Calculated properties

A C atom (in C12H33N4Ti; bonded to 2 H, N and C; C-N 1.46 Å, C-C 1.53 Å; one of 3 alike) of reacted Ti(NEtMe)4 (turned into C12H33N4Ti (with H from the slab, on O)) on low-cristobalite SiO2 (101) facet terminated by single silanols at 4.9/nm² (coverage 0.61 × 10¹⁴ cm⁻²) was studied in r2SCAN on r2SCAN+rVV10 geometries (remark: other products may be lower), where its Bader effective charge of carbon in the ground state equals 0.40 e, its Bader charge on C in the core-hole state, including the charge of the hole equals -0.71 e, its Bader electron gain ΔN of the adsorbate in response to core ionization (overestimates the transferred charge) equals 0.10 and its spread of the C 1s initial-state shifts across like atoms (highest minus lowest) equals 0.09 eV.

Within r2SCAN on r2SCAN+rVV10 geometries, a C atom (bonded to H, 2 C and Ru; one of 4 alike) of intact adsorbed tricarbonyl(1,3-cyclohexadiene)ruthenium on clean Mo(110) surface (coverage 0.89 × 10¹⁴ cm⁻²) (remark: a charge-transfer final state, so the main line may lie higher) is found to have a Bader charge on C in the core-hole state, including the charge of the hole of -1.15 e and a Bader electron gain ΔN of the adsorbate in response to core ionization (overestimates the transferred charge) of 0.82.

A C atom (bonded to H and 2 C; C-C 1.40 to 1.41 Å; one of 2 alike) of intact adsorbed ZrCp(NMe2)3 on bare α-Al2O3(0001) (coverage 0.73 per nm²) was studied in r2SCAN on r2SCAN+rVV10 geometries (remark: partly dissociated, with a bond stretched by over 18%; at best metastable, as a reacted form is lower), where its Bader effective charge of carbon in the ground state equals -0.05 e, its Bader charge on C in the core-hole state, including the charge of the hole equals -1.24 e and its Bader electron gain ΔN of the adsorbate in response to core ionization (overestimates the transferred charge) equals 0.15.

A C atom (in CO; bonded to O, and to Ni of the surface) of reacted CO2 (split into O (on Al and Ni) and CO (on Ni)) on bare NiAl(110) surface (coverage 1.08 × 10¹⁴ cm⁻²) was studied in r2SCAN on r2SCAN+rVV10 geometries (remark: other products may be lower), where its Bader effective charge of carbon in the ground state equals 0.91 e, its Bader charge on C in the core-hole state, including the charge of the hole equals 0.20 e and its Bader electron gain ΔN of the adsorbate in response to core ionization (overestimates the transferred charge) equals 1.10.

A C atom (bonded to 3 H and In) of intact adsorbed InMe3 on bare RuAl(110) surface (coverage 1.00 × 10¹⁴ cm⁻²) was studied in r2SCAN on r2SCAN+rVV10 geometries (remark: at best metastable, as a reacted form is lower), where its Bader effective charge of carbon in the ground state equals -0.37 e, its Bader charge on C in the core-hole state, including the charge of the hole equals -1.21 e and its Bader electron gain ΔN of the adsorbate in response to core ionization (overestimates the transferred charge) equals 0.54.

A C atom (bonded to H, N and 2 C; one of 2 alike) of intact adsorbed SiH3(NiPr2) on Ru(0001), with a quarter layer of O in hcp hollows (2×2) (coverage 0.99 per nm²) was studied in r2SCAN on r2SCAN+rVV10 geometries (remark: at best metastable, as a reacted form is lower; the hole is probably overscreened in this small cell), where its Bader charge on C in the core-hole state, including the charge of the hole equals -0.71 e and its Bader electron gain ΔN of the adsorbate in response to core ionization (overestimates the transferred charge) equals 0.34.

A C atom (in C2H3O2; bonded to 3 H and C) of reacted acetic acid (split into C2H3O2 (on Ga) and H (on O)) on bare β-Ga2O3(010) (coverage 0.73 per nm²) was studied in r2SCAN on r2SCAN+rVV10 geometries (remark: the surface is metastable, as it has a lower form; other products may be lower), where its Bader effective charge of carbon in the ground state equals 0.00 e, its Bader charge on C in the core-hole state, including the charge of the hole equals -1.13 e and its Bader electron gain ΔN of the adsorbate in response to core ionization (overestimates the transferred charge) equals 0.15.

Within r2SCAN on r2SCAN+rVV10 geometries, a C atom (in C8H21N2Si; bonded to 2 H, N and C; one of 4 alike) of reacted SiH2(NEt2)2 (split into C8H21N2Si (on Co and Si) and H (on Co)) on bare CoSi2(111), ending in a Si-Co-Si trilayer (coverage 0.91 per nm²) (remark: other products may be lower) is found to have a Bader effective charge of carbon in the ground state of 0.26 e, a Bader charge on C in the core-hole state, including the charge of the hole of -0.78 e, a Bader electron gain ΔN of the adsorbate in response to core ionization (overestimates the transferred charge) of 0.50 and a spread of the C 1s initial-state shifts across like atoms (highest minus lowest) of 0.12 eV.

Within r2SCAN on r2SCAN+rVV10 geometries, a C atom (in C7H6O; bonded to H, O and C, and to Si of the surface) of reacted benzaldehyde (inserted into a surface Si-Si bond) on dimerized Si(100) (2×1) fully covered by OH/H pairs, one per dimer, with the OH groups in line along one side of the row (coverage 0.85 × 10¹⁴ cm⁻²) (remark: other products may be lower) is found to have a Bader effective charge of carbon in the ground state of -0.11 e, a Bader charge on C in the core-hole state, including the charge of the hole of -0.83 e and a Bader electron gain ΔN of the adsorbate in response to core ionization (overestimates the transferred charge) of 0.34.

Within r2SCAN on r2SCAN+rVV10 geometries, a C atom (bonded to 3 H and C; one of 2 alike) of intact adsorbed acetylacetone (enol) on bare TiN(100) surface (coverage 0.86 × 10¹⁴ cm⁻²) is found to have a Bader effective charge of carbon in the ground state of 0.08 e and a spread of the C 1s initial-state shifts across like atoms (highest minus lowest) of 0.28 eV.

Within r2SCAN on r2SCAN+rVV10 geometries, a C atom (bonded to 3 H and Pt; C-Pt 2.05 Å; one of 2 alike) of intact adsorbed Pt(MeCp)Me3 on clean NiSi(010) (Pnma setting, b the shortest axis) (coverage 0.89 × 10¹⁴ cm⁻²) (remark: the thin slab distorts; the surface is metastable, as it has a lower form; partly dissociated, with a bond stretched by over 18%; at best metastable, as a reacted form is lower) is found to have a Bader effective charge of carbon in the ground state of -0.12 e, a Bader charge on C in the core-hole state, including the charge of the hole of -1.06 e, a Bader electron gain ΔN of the adsorbate in response to core ionization (overestimates the transferred charge) of 0.73 and a spread of the C 1s initial-state shifts across like atoms (highest minus lowest) of 0.34 eV.

Within r2SCAN on r2SCAN+rVV10 geometries, a C atom (in C8H10O2Ru; bonded to 3 H and C; one of 2 alike) of the adsorbed product of the step Ru(dmbd)(CO)3 → Ru(dmbd)(CO)2* + CO* (dmbd = 2,3-dimethylbutadiene) on clean Ta(110) surface (coverage 0.81 × 10¹⁴ cm⁻²) (remark: the product may have lower forms; a charge-transfer final state, so the main line may lie higher) is found to have a Bader charge on C in the core-hole state, including the charge of the hole of -1.14 e and a Bader electron gain ΔN of the adsorbate in response to core ionization (overestimates the transferred charge) of 0.69.